According to DD-PBE0 on HSE06 geometries, C replacing Al (C_Al) in alpha-aluminum(III) oxide [#167] (charge 0, spin 1/2, about C3 symmetry, nucleus: Al with 6 O at 1.76 to 2.19 Å, 2.95 Å from the atom with the most spin, mean of 3 alike) (remark: the sign means little, as η is near 1) has an aluminum-27 nuclear quadrupole coupling eQV_zz/h of -8.25 MHz.